LaV0.75Cr0.25O3 (Pnma), random alloy / r²SCAN+U / energy of formation -3.25 eV/atom
Ni2CaP2 (I4/mmm, no. 139) / r2SCAN / energy of formation -0.93 eV/atom
CaZrV2O8 (I-4m2), Zr on V's site, site 2b at 0 0 0.5 / r²SCAN with HSE06 band edges / unpaired electrons (charge +2) 1 / unpaired electrons (charge +1) 0.00 / unpaired electrons (charge -1) 0.00
(100)-oriented ordered NiGe0.75Si0.25 surface (Pm, no. 6), Ge termination above Ni / r2SCAN / work function 4.69 eV
(110)-oriented VTe4 surface (P4/mcc, no. 124), Te termination above Te and V / r²SCAN+rVV10 / surface energy 0.28 J/m2
cadmium diphosphide (I4122, no. 98), Ge replacing P / r²SCAN with HSE06 band edges (remark: further charges may be stable) / transition level above valence band (+1/-1) 0.23 eV / transition level below conduction band (+1/-1) 1.14 eV
BP1−xAsx (x = 0.508) (F-43m, no. 216), configurationally random alloy / HSE06 / calculated band gap with spin-orbit coupling 1.83 eV / calculated gap bowing 0.10 eV
hexagonal Mn3Ge (P63/mmc, no. 194), dilute solid solution of aluminum / r2SCAN (remark: it replaces Ge; with a chemical potential of -0.48 eV for the replaced atom) / heat of solution from its element -0.68 eV